Co2PtNi2Al5 (P4/mmm)
functional: r2SCAN+rVV10
energy of formation: -0.66 eV per atom

SrMgPd2 (R-3m)
functional: DFT-r2SCAN
energy of formation: -0.60 eV per atom

Y2NiAl4Si2 (I4/mmm)
functional: DFT-PBEsol
energy of formation: -0.66 eV per atom

HfZrMoZn (F-43m)
functional: optB88-vdW
remark: doubtful: it includes the strain energy of another functional's geometry
energy of formation: -0.15 eV per atom